Computed values

Q: What does B3LYP give for rock-salt MgS (No. 225) (ε_biax = +2% in the (001) plane)?
A: The calculated energy band gap is 4.01 eV.

Task: estimate the HSEsol result for orthorhombic Sr2ZrPbO6 (No. 38).
Answer: calculated direct gap E_g,dir 2.667 eV

Q: What does GGA-PBE give for rock-salt TlCl (Fm-3m)?
A: The relative energy E_rel vs. the CsCl-type polymorph is -46.42 meV/atom.

Q: What does r²SCAN give for orthorhombic SrPbRu2O6 (No. 44)?
A: The magnetization M is 0.40 μB/atom.